DFT results

[r2SCAN] SrInAlTe4 (P4/nbm): formation energy per atom = -0.97 eV/atom
[r2SCAN+D3(BJ)] AsP3Te6 (Cm): formation energy per atom = 0.14 eV/atom
[HSE06] Rb3CsOBr2 (Immm): formation energy per atom = -1.49 eV/atom
[optB88-vdW] Hf2Pt3S7Se3 (Cm) (remark: doubtful: it includes the strain energy of another functional's geometry): formation energy per atom = -0.94 eV/atom